Simulation summary

Compound	System	Theory	Remark	Result
anatase TiO2 with 1 Zr for Ti in 8 formula units	(101) film at +2% biaxial strain, space group P1, the ideal anatase cell's axes	DFT (LDA)	not checked against measurements; includes local shifts around the defects	site-averaged Ti polar displacement δ_a 0.006 Å; mean Ti polar displacement along the b axis 0.007 Å; average polar shift of Ti in the c direction 0.002 Å
perovskite SrTiO3 with 1 Sc for Ti and 1 interstitial H in 8 formula units	lowest arrangement found, stress-free, space group P1, pseudocubic axes a ≤ b ≤ c	r2SCAN+rVV10	not checked against measurements; omits the quantum motion that keeps real SrTiO3 non-polar; includes local shifts around the defects	site-averaged Ti polar displacement δ_a 0.025 Å; mean Ti polar displacement along the b axis 0.020 Å; average polar shift of Ti in the c direction 0.084 Å
rutile-type TiO2 with 1 Ta on the Ti sublattice and 1 N on the O sublattice per 16-formula-unit cell	minimum-energy configuration among those examined, no residual stress, sp. gr. Cm, rutile parent-cell axes (a ≤ b)	DFT (PBEsol)	not checked against measurements; functionals disagree on how polar it is; undoped rutile TiO2 comes out much too soft; includes local shifts around the defects	site-averaged Ti polar displacement δ_a 0.025 Å; mean Ti polar displacement along the b axis 0.025 Å; average polar shift of Ti in the c direction 0.004 Å
perovskite SrTiO3 supercell of 4 formula units with 1 Sr replaced by La and another 1 by Na	lowest arrangement found, stress-free, space group Amm2, pseudocubic axes a ≤ b ≤ c	DFT (LDA)	not checked against measurements; functionals disagree on how polar it is; omits the quantum motion that keeps real SrTiO3 non-polar; includes local shifts around the defects	site-averaged Ti polar displacement δ_a 0.000 Å; mean Ti polar displacement along the b axis 0.000 Å; average polar shift of Ti in the c direction 0.009 Å
SrTiO3 (perovskite)	(111) film at +3% biaxial strain, space group Cc, pseudocubic axes a ≤ b ≤ c	DFT (PBEsol)	not checked against measurements; omits the quantum motion that keeps real SrTiO3 non-polar	site-averaged Ti polar displacement δ_a 0.124 Å; mean Ti polar displacement along the b axis 0.099 Å; average polar shift of Ti in the c direction 0.097 Å
Ba-doped SrTiO3 perovskite (1 Ba replacing Sr per 4 f.u.)	(001) film clamped to the lattice of SrRuO3, space group Pm, pseudocubic axes a ≤ b	DFT (PBEsol)	not checked against measurements; for one orientation of the dopants; omits the quantum motion that keeps real SrTiO3 non-polar; includes local shifts around the defects	site-averaged Ti polar displacement δ_a 0.027 Å; mean Ti polar displacement along the b axis 0.027 Å; average polar shift of Ti in the c direction 0.098 Å
Al-substituted rutile TiO2 (16-f.u. supercell, 2 Al_Ti, 1 oxygen vacancy)	lowest-energy config. found, (110) film strained to match RuO2, s.g. Cm, ideal rutile axes a ≤ b	DFT (PBEsol)	not checked against measurements; the rutile cell can't hold a distortion that may lower it; for one orientation of the dopants; undoped rutile TiO2 comes out much too soft; includes local shifts around the defects	site-averaged Ti polar displacement δ_a 0.044 Å; mean Ti polar displacement along the b axis 0.044 Å; average polar shift of Ti in the c direction 0.115 Å
perovskite BaTiO3	(001) film clamped to the lattice of SrMoO3, space group Cm, pseudocubic axes a ≤ b	DFT (PBEsol)	not checked against measurements	site-averaged Ti polar displacement δ_a 0.058 Å; mean Ti polar displacement along the b axis 0.058 Å; average polar shift of Ti in the c direction 0.152 Å
Ge-doped rutile TiO2 (4 Ge replacing Ti in 8 formula units)	Cm (No. 8), one SQS, σ_ij = 0, ideal rutile frame with a ≤ b	DFT (PBEsol)	not checked against measurements; undoped rutile TiO2 comes out much too soft; includes local shifts around the defects	site-averaged Ti polar displacement δ_a 0.034 Å; mean Ti polar displacement along the b axis 0.034 Å; average polar shift of Ti in the c direction 0.003 Å
Ga-substituted rutile TiO2 (8-f.u. supercell, 2 Ga_Ti, 1 oxygen vacancy)	most stable configuration found, (110)-oriented film coherently strained on SnO2, P1 symmetry, ideal rutile axes with a ≤ b	DFT (PBEsol)	not checked against measurements; for one orientation of the dopants; undoped rutile TiO2 comes out much too soft; includes local shifts around the defects	site-averaged Ti polar displacement δ_a 0.146 Å; mean Ti polar displacement along the b axis 0.046 Å; average polar shift of Ti in the c direction 0.046 Å
Sc-substituted rutile TiO2 (8-f.u. supercell, 2 Sc_Ti, 1 oxygen vacancy)	lowest-energy configuration found, (110) film under 0% biaxial strain, space group Imm2, ideal rutile axes with a ≤ b	DFT (PBEsol)	not checked against measurements; for one orientation of the dopants; undoped rutile TiO2 comes out much too soft; includes local shifts around the defects	site-averaged Ti polar displacement δ_a 0.057 Å; mean Ti polar displacement along the b axis 0.057 Å; average polar shift of Ti in the c direction 0.000 Å; ionic dipole moment per unit volume from formal charges 8.0 μC cm⁻²
perovskite SrTiO3/CaTiO3 (111) superlattice	2 cation planes alternating with 2, at zero stress, P1 space group, pseudo-cubic axes ordered a ≤ b ≤ c	r2SCAN+rVV10	not checked against measurements; functionals disagree on whether it's polar; omits the quantum motion that keeps real SrTiO3 non-polar	site-averaged Ti polar displacement δ_a 0.004 Å; mean Ti polar displacement along the b axis 0.011 Å; average polar shift of Ti in the c direction 0.013 Å
anatase TiO2 supercell of 8 formula units with 1 Ti replaced by Sc and 1 Li added interstitially	lowest arrangement found, stress-free, space group Cmm2, the ideal anatase cell's axes a ≤ b	DFT (LDA)	not checked against measurements; functionals give different space groups; includes local shifts around the defects	site-averaged Ti polar displacement δ_a 0.000 Å; mean Ti polar displacement along the b axis 0.000 Å; average polar shift of Ti in the c direction 0.003 Å
rutile-phase TiO2 doped substitutionally with 2 Ga in place of Ti and interstitially with 2 H per 8 formula units	lowest-energy config. found, stress = 0, SG P1, ideal rutile axes, a ≤ b	DFT (PBEsol)	not checked against measurements; undoped rutile TiO2 comes out much too soft; includes local shifts around the defects	site-averaged Ti polar displacement δ_a 0.046 Å; mean Ti polar displacement along the b axis 0.025 Å; average polar shift of Ti in the c direction 0.037 Å; ionic dipole moment per unit volume from formal charges 7.7 μC cm⁻²
rutile-type TiO2 with 1 Al on the Ti sublattice and 1 F on the O sublattice per 8-formula-unit cell	most stable configuration considered, (110) epilayer with +2% biaxial strain, P1 symmetry, undistorted rutile axes ordered so that a ≤ b	DFT (PBEsol)	not checked against measurements; undoped rutile TiO2 comes out much too soft; includes local shifts around the defects	site-averaged Ti polar displacement δ_a 0.001 Å; mean Ti polar displacement along the b axis 0.014 Å; average polar shift of Ti in the c direction 0.002 Å
Er-substituted rutile TiO2 (8-f.u. supercell, 2 Er_Ti, 1 oxygen vacancy)	lowest-energy config. found, stress = 0, s.g. Imm2, ideal-rutile axes a ≤ b	DFT (PBEsol)	not checked against measurements; undoped rutile TiO2 comes out much too soft; includes local shifts around the defects	site-averaged Ti polar displacement δ_a 0.079 Å; mean Ti polar displacement along the b axis 0.079 Å; average polar shift of Ti in the c direction 0.000 Å; ionic dipole moment per unit volume from formal charges 10.1 μC cm⁻²
perovskite (SrTiO3)_4 containing 1 Sr-site La and 1 Ti-site Al	energetically most favorable arrangement found, (001) epilayer at -1% biaxial strain, P2 space group, pseudocubic frame with a ≤ b	r2SCAN+rVV10	not checked against measurements; for one orientation of the dopants; omits the quantum motion that keeps real SrTiO3 non-polar; includes local shifts around the defects	site-averaged Ti polar displacement δ_a 0.000 Å; mean Ti polar displacement along the b axis 0.000 Å; average polar shift of Ti in the c direction 0.007 Å; ionic dipole moment per unit volume from formal charges 0.2 μC cm⁻²
perovskite BaTiO3 with 1 Al for Ti and 1 F for O in 8 formula units	lowest arrangement found, stress-free, space group Cm, pseudocubic axes a ≤ b ≤ c	DFT (PBEsol)	not checked against measurements; includes local shifts around the defects	site-averaged Ti polar displacement δ_a 0.037 Å; mean Ti polar displacement along the b axis 0.037 Å; average polar shift of Ti in the c direction 0.158 Å
anatase TiO2 supercell of 16 formula units with 1 Ti replaced by Mg and 2 H added interstitially	lowest-energy configuration found, zero stress, space group P1, axes of the ideal anatase cell with a ≤ b	DFT (PBEsol)	not checked against measurements; includes local shifts around the defects	site-averaged Ti polar displacement δ_a 0.017 Å; mean Ti polar displacement along the b axis 0.003 Å; average polar shift of Ti in the c direction 0.002 Å; ionic dipole moment per unit volume from formal charges 2.1 μC cm⁻²
rutile TiO2 with 2 Al for Ti and 1 O vacancy in 8 formula units	lowest arrangement found, (100) film at +1% biaxial strain, space group P1, the ideal rutile cell's axes	DFT (PBEsol)	not checked against measurements; undoped rutile TiO2 comes out much too soft; includes local shifts around the defects	site-averaged Ti polar displacement δ_a 0.044 Å; mean Ti polar displacement along the b axis 0.047 Å; average polar shift of Ti in the c direction 0.052 Å; ionic dipole moment per unit volume from formal charges 14.6 μC cm⁻²
Ruddlesden-Popper Sr3Ti2O7 with 2 Ti replaced by Hf per 2 formula units	lowest arrangement found, stress-free, space group Cc, the ideal Ruddlesden-Popper cell's axes a ≤ b	DFT (LDA)	not checked against measurements; includes local shifts around the defects	site-averaged Ti polar displacement δ_a 0.060 Å; mean Ti polar displacement along the b axis 0.060 Å; average polar shift of Ti in the c direction 0.058 Å
8-formula-unit anatase TiO2 supercell with 3 Zr substituted for Ti	one quasirandom arrangement, vanishing stress tensor, sp. gr. P2, ideal anatase crystal axes labeled so that a ≤ b	r2SCAN+rVV10	not checked against measurements; includes local shifts around the defects	site-averaged Ti polar displacement δ_a 0.014 Å; mean Ti polar displacement along the b axis 0.014 Å; average polar shift of Ti in the c direction 0.000 Å
anatase TiO2 with 1 Ba for Ti and 1 O vacancy in 16 formula units	lowest arrangement found, stress-free, space group P1, the ideal anatase cell's axes a ≤ b	r2SCAN+rVV10	not checked against measurements; the anatase cell is partly reconstructed; functionals disagree on whether it's polar; includes local shifts around the defects	site-averaged Ti polar displacement δ_a 0.006 Å; mean Ti polar displacement along the b axis 0.043 Å; average polar shift of Ti in the c direction 0.042 Å
rutile TiO2 with 2 Sr_Ti and 2 V_O per 8-f.u. cell	lowest-energy config. found, stress = 0, SG P1, ideal rutile axes, a ≤ b	r2SCAN+rVV10	not checked against measurements; the rutile cell is probably only metastable; the rutile cell is partly reconstructed; functionals give different forms of the rutile cell; undoped rutile TiO2 comes out much too soft; includes local shifts around the defects	site-averaged Ti polar displacement δ_a 0.025 Å; mean Ti polar displacement along the b axis 0.004 Å; average polar shift of Ti in the c direction 0.054 Å; ionic dipole moment per unit volume from formal charges 20.1 μC cm⁻²